Simulation summary

| Compound | Case | Method | Ta-C distance (breaking bond) [Å] | Ta-C Mayer bond order (breaking bond) | H-O distance (breaking bond) [Å] | H-O Mayer bond order (breaking bond) | Ta-O distance (forming bond) [Å] | Ta-O Mayer bond order (forming bond) |
|---|---|---|---|---|---|---|---|---|
| TS of the protolysis Ta(CH₃)₂(OH)Cl₂(g) + H₂O(g) → Ta(CH₃)(OH)₂Cl₂(g) + CH₄(g) | singlet path | ωB97X-D3(BJ) | 2.40 | 0.63 | 1.21 | 0.48 | 2.17 | 0.58 |